NaPt2Ga4 (Pnma), (001) surface by r²SCAN -> surface energy 0.81 J/m^2